DFT results

At the r2SCAN level, Ir₂Ru₆Cr (space group C2/m) shows a computed E_gap with SO coupling of 0.00 eV.
According to r2SCAN, Sn₂CuTi₈ (space group C2/m) has a shortest Ti–Cu distance of 2.59 Å, a smallest titanium–titanium separation d_min of 2.69 Å and a shortest Ti–Sn distance of 2.85 Å.